With LDA, we obtain for perovskite CaTiO3 with 1 Sc for Ti and 1 Ta for Ti in 8 formula units (lowest arrangement found, stress-free, space group P1, pseudocubic axes a ≤ b ≤ c, single domain at 0 K and fixed strain) (remark: the same calculation in r2SCAN+rVV10 missed its lab check; functionals disagree on how polar it is; the cell is polar, so this may be a frozen ferroelectric's response; r2SCAN+rVV10 overestimates undoped CaTiO3's permittivity) a large-signal permittivity along a over ±1 MV/cm of 112, an induced dipole moment per unit volume along a at 1 MV/cm (stiffer bias polarity) of 8.48 μC cm⁻², an energy stored per unit volume at 1 MV/cm along a, in the less easily polarised sense of 3.84 J/cm³, an induced polarization P_ind (1 MV/cm, E ∥ a, softer sense) of 11.14 μC cm⁻² and a volumetric energy density on charging to 1 MV cm⁻¹ in the dielectrically softer sense along a of 4.39 J/cm³.